Task: estimate the PBEsol on r²SCAN geometries result for germanium interstitial in amorphous Si3N4 (charge +1, Fermi level at the gap centre, ⟨lowest-energy site⟩ averaged over the simulation cells) (remark: not checked against measurements; a learned potential made the glass; the guest binds to a flaw of the glass in some cells; charge or spin leaves the guest in some cells).
Answer: incorporation energy with respect to bulk Ge 2.22 eV and solution energy relative to a free Ge atom -1.93 eV

Q: What does scalar-relativistic Hartree-Fock give for an isolated system of one neutral nickel atom and one neutral yttrium atom (lowest state found, referenced to the free atoms) (remark: not checked against measurements)?
A: The interatomic potential at 2 Å is 3.411 eV.

Q: What does r²SCAN+rVV10//rev-vdW-DF2 give for the reaction of adsorbed Ti(NH3)Br2 to give adsorbed Ti(HBr)(NH2)Br on a slab of TiN(100) terminated by N/Ti (remark: the same calculation in rev-vdW-DF2 missed its lab check)?
A: The intrinsic activation energy of the surface step, from the adsorbed reactant is 1.75 eV.

Task: estimate the LAK on r²SCAN geometries result for an O atom (bonded to 2 Ga and 1 Zn; 3.79 Å from the defect) at an O vacancy holding one H (charge -1; as H on metal; the missing O was bonded to 3 In; nearest metals In at 1.9 Å, In at 1.9 Å, In at 2.0 Å, Zn at 2.9 Å and Ga at 3.5 Å) in amorphous phase of InGaZnO4 (3 K/ps quench) (remark: such values missed their lab check; a learned potential made the glass; metals trap two of the electrons, and in HSE06 such forms are almost never as stable as charge +1; includes a lasting rearrangement of the glass).
Answer: ¹⁷O quadrupolar coupling constant C_Q 2.95 MHz

Task: estimate the r²SCAN ΔSCF on r²SCAN+rVV10 geometries result for an O atom (bonded to H and C, and to Al of the surface) of intact adsorbed MeOH on AlN(10-10) (clean surface) (at a coverage of 1.08/nm²) (remark: its lab check passed, but had no case like this; at best metastable, as a reacted form is lower).
Answer: O 1s binding energy (referenced to the vacuum level of the adsorbate-free surface, calibrated to one measured line) 539.89 eV

Task: estimate the HSE06 on r²SCAN geometries result for a Zn atom (bonded to 4 O; 3.12 Å from the defect) at interstitial H (charge -1; as a hydroxyl; nearest metals Zn at 2.5 Å, Zn at 2.5 Å, Zn at 2.5 Å, Zn at 2.6 Å and Zn at 3.1 Å) in amorphous In-Ga-Zn-O (In:Ga:Zn = 1:1:4) (remark: such values missed their lab check; a learned potential made the glass; metals trap two of the electrons, and in HSE06 such forms are almost never as stable as charge +1).
Answer: nuclear quadrupole coupling constant C_Q of ⁶⁷Zn 19.5 MHz

Q: What does r²SCAN on r²SCAN+rVV10 geometries give for a Pt atom (bonded to 6 C) of intact adsorbed Pt(MeCp)Me3 on clean Ir(111) (at a coverage of 0.98/nm²)?
A: The Bader effective charge of platinum in the ground state is 0.50 e.

Task: estimate the r²SCAN ΔSCF on HSE06+D3(BJ) geometries result for an Al atom (bonded to 4 O at 1.74 to 1.78 Å; 6.4 Å into the amorphous Al2O3 from the interface) in a stack of amorphous Al2O3 on SnO(001) (remark: atoms' shifts narrowly missed their lab check; one small model of the interface; the frozen core made Al's shifts 12% off in test molecules).
Answer: Al 2p core-electron binding energy shift (ΔCEBE), with the a-Al2O3 interior average set to zero -0.31 eV

Task: estimate the rev-vdW-DF2 result for (3-aminopropyl)triethoxysilane adsorbed on bare Ru(0001) (intact molecule, surface coverage 0.63 nm^-2) (remark: the same calculation in r2SCAN+rVV10 missed its lab check).
Answer: adsorption energy (negative if bound) -2.32 eV

Q: What does r²SCAN+rVV10 give for MoCl5 adsorbed on a full inhibitor layer of HCOOH (bound by HCOOH → CHO2* + ½ H2; 7.4 per nm²), less one molecule per cell, on clean W(110) (A = 1.48 nm² per cell)?
A: The minimum interatomic distance between Cl of the adsorbed molecule and W of the substrate surface is 2.46 Å, the elevation of the precursor's Mo above the highest non-hydrogen atom of the undisturbed layer is 2.5 Å and the Bader net charge of the adsorbate is -0.76 e.

Q: What does r²SCAN give for S on O's site in monoclinic HfO2 (P21/c) (on the O site with 3 Hf neighbours at a mean 2.08 Å, net spin 0 μB at charge +2 and 1 μB at charge +1) (remark: it has rearranged away from the named sites; one charge is never the lowest (negative U); the host also self-traps holes; such barriers missed their lab check, and real ones can be far lower)?
A: The classical barrier to hole trapping by the defect in charge state +1, from configuration-coordinate curves is 0.04 eV and the activation barrier for capture of a hole at charge +1, Marcus model is 0.03 eV.

Task: estimate the DD-r²SCAN result for Ti_Ga in β-Ga2O3 (C2/m, No. 12) (most stable geometry for each charge state) (remark: not checked against measurements).
Answer: minimum eigenvalue of the elastic dipole tensor P(q = +1), electron chemical potential at the VBM (positive for a defect that expands the host) 1.0 eV, P_2 (principal elastic dipole components ordered P_1 ≤ P_2 ≤ P_3, positive = expansive), q = +1, E_F = E_VBM 1.2 eV and largest principal value of the elastic dipole tensor in charge state +1 with the Fermi level at the VBM (positive for lattice expansion) 2.8 eV